Calculated properties

| Formula | Space group | Functional | Computed band-gap energy [eV] |
|---|---|---|---|
| monoclinic RbNaCdO₂ | C2/c, monoclinic | r²SCAN | 1.70 |